Calculated properties

## tetragonal Y5AgIn4 in P4/mmm, no. 123
PET-MAD-S 1.6 (machine-learned potential) results
volume: 26.1 Å^3/atom